| Compound | Symmetry | Case | Method | Remark | Result |
|---|---|---|---|---|---|
| CaAl2Si2-type BaCd2As2 | P-3m1 | (10-11) surface, ending in Cd over As, from the bulk band edges | HSE06 | - | electron affinity 2.91 eV |
| (101)-oriented beta-TiFeH surface | Pmma | outermost layer half a plane of Ti2H, subsurface Fe | r²SCAN | - | tensile surface stress averaged over directions 0.6 N/m |
| (001)-oriented CrRh2Te4 surface | C2/m | outermost layer Te, subsurface Rh | r²SCAN | - | work function 5.03 eV |
| HfZrO4 (HZO) | Pc | complex of substitutional Y on the Hf site and substitutional Y on the Hf site, modeled as an ordered alloy | r²SCAN | the host may rearrange around Y_Hf–Y_Hf(+1) | transition level above valence band (+1/0) -0.08 eV |
| (110)-oriented V5As3 surface | I4/mcm | outermost layer half a plane of As, subsurface 2 V | r²SCAN | - | surface energy 1.08 J/m² |
| MgSi2B12 | Pnma | Si vacancy, Wyckoff position 4c at (0.08, 0.25, 0.87) | r2SCAN with HSE06 band edges | - | transition level above valence band (+2/0) 0.65 eV; transition level below conduction band (+2/0) 1.99 eV; transition level above valence band (0/-1) 1.22 eV; transition level below conduction band (0/-1) 1.42 eV; transition level above valence band (-1/-2) 1.90 eV; transition level below conduction band (-1/-2) 0.74 eV |
| (010)-oriented EuCuIn4 surface | Cmcm | outermost layer half a plane of In, subsurface In | r²SCAN | - | surface energy 0.80 J/m² |
| baddeleyite (zirconium dioxide) | - | Cu interstitial defect | DD-RSH-CAM | further charges may be stable | transition level above valence band (+3/+2) 0.69 eV; transition level below conduction band (+3/+2) 5.59 eV; transition level above valence band (+2/+1) 3.85 eV; transition level below conduction band (+2/+1) 2.42 eV; transition level above valence band (+1/-1) 5.37 eV; transition level below conduction band (+1/-1) 0.91 eV |
| Ag2BeGeSe4 | I-4 | V on Ge's site | r2SCAN with HSE06 band edges | - | unpaired electrons (charge +1) 0.00; unpaired electrons (charge 0) 1; unpaired electrons (charge -1) 2 |
| Ba3Sn2 | P4_32_12 | substitutional C on the Sn site | r2SCAN with HSE06 band edges | - | unpaired electrons (charge +1) 1; unpaired electrons (charge 0) 0.00; unpaired electrons (charge -1) 1 |
| HfZr3O8 | P1 | Zr vacancy, site 1a at 0.0 0.5 0.56, in the growth that favours it most | r2SCAN with HSE06 band edges | - | formation energy with Fermi level in mid gap 2.34 eV |
| Y3Cu3Sb4 | I-43d | Cu vacancy | HSE06 | - | transition level above valence band (0/-1) 0.01 eV; transition level below conduction band (0/-1) 0.61 eV |